Al3 Mg7 (#12) was studied in DFT-r2SCAN, where its elastic constant C46 equals 0.0 GPa.